Within HSE06, Dy2SrS4 [Pnma, #62] (remark: 4f levels left out) is found to have a theoretical E_g^dir of 2.69 eV.
Tb2Pb2O7 [Fd-3m, #227] was studied in HSE06 (remark: 4f levels left out), where its theoretical E_g^dir equals 2.29 eV, its theoretical E_gap with SO coupling equals 2.25 eV and its theoretical direct gap E_g,dir with spin-orbit coupling included equals 2.25 eV.